Computed values

formula  case  theory  remark  stable charge state q at EF = EV (amorphous In₂O₃) [e]  most stable charge state when EF lies at the CBM of a-In₂O₃ [e]
near-interfacial O_i defect in an a-HfO₂/a-In₂O₃ stack  2.9 Å into the amorphous In2O3 from interface 2, bonded to 1 Hf + 2 In at charge +1, bonded to 4 In at charge -2  TASK  one site in one model; shallow levels aren't counted; a stable charge may be missing; the defect moves or rebonds away from this site; a charge may be bound only by the small cell  1  -2